First-principles data

| formula | space group | theory | result | lab value |
|---|---|---|---|---|
| monoclinic PtTe4 | P2/m | r2SCAN+rVV10 | bulk modulus 42 GPa | - |
| chalcopyrite MgSiAs2 | - | r2SCAN+rVV10 | volume 23 Å³ per atom | - |
| orthorhombic AlMoSiH | Pnma | DFT (r2SCAN) | volume 11 Å³ per atom | - |
| calcite-type FeBO3 | R-3c | r2SCAN+U | largest atomic moment 4.05 μB; magnetisation 0.00 T; lead of parallel spins over the best other order -111 meV per magnetic atom | ordered moment 4.7 μB (for Fe, 77 K), saturation magnetisation 0.0115 T (300 K, weak ferromagnetic moment) |